DFT results

- monoclinic Cs5SnP3 [#14]: DFT (r2SCAN) formation energy per atom -0.47 eV/atom
- monoclinic HfTi3TaN5 [#8]: DFT (r2SCAN) formation energy per atom -1.75 eV/atom